Computed values

## transition state of the gas-phase protolysis ScCp2Cl + N2H4 → Sc(NH2NH)CpCl + CpH, singlet pathway
ωB97X-D3(BJ) results
d(Sc–C) of the breaking bond: 2.54 angstrom
Mayer bond index of the breaking Sc···C bond: 0.60
d(H–N) of the breaking bond: 1.45 angstrom
Mayer bond index of the breaking H···N bond: 0.26
incipient Sc–N bond distance: 2.11 angstrom
BO_Mayer(Sc–N) of the forming bond: 1.08